First-principles data

The neutral point defect V_Se (site 4 of 4) in MoNbTa₂Se₈ (Imm2, no. 44) (24-atom supercell) was studied in r2SCAN+rVV10, where its density of states within about 0.4 eV of the Fermi level equals 0.443 states/eV per atom.
The point defect Al_Si (site 1 of 2) in SnSiGe₂ (P4̄m2, no. 115) (on 1 of 8 sublattice sites) was studied in HSE (remark: doubtful: it includes the strain energy of another functional's geometry), where its substitution energy equals 0.28 eV.
Within r2SCAN+D3(BJ)-ATM, the point defect Al_Sn in SnHf₅Sb₂ (C2/c, no. 15) (on 1 of 4 sublattice sites) is found to have a substitution energy of -0.70 eV.
Within r²SCAN, La₄TeSe₂S₅ (P1, no. 1) is found to have an energy of formation of -2.01 eV per atom.
Within GGA-PBEsol, the neutral point defect V_Bi (9-fold site) in Bi₃Ba₇O₂ (I4/mmm, no. 139) (relative to the pure elements, supercell of 24 atoms) is found to have a defect formation energy of 3.52 eV.
Within PET-OMat-S (machine-learned potential), the neutral point defect In_Zn (4-fold site) in In₄Zn₃La₂Mg (P4̄m2, no. 115) (relative to the pure elements, supercell of 30 atoms) is found to have a defect formation energy of -0.16 eV.
The neutral point defect Siᵢ in ZnPt₃Ca₂Si₄ (P4̄m2, no. 115) (relative to the pure elements, supercell of 40 atoms) was studied in r2SCAN+SOC (remark: doubtful: it includes the strain energy of another functional's geometry), where its defect formation energy equals 2.74 eV.
Within rVV10, a (10-10) film of Y3Pt2AuZn3 (about 13 Å thick) is found to have a density of states within about 0.2 eV of the Fermi level of 0.698 states/eV per atom.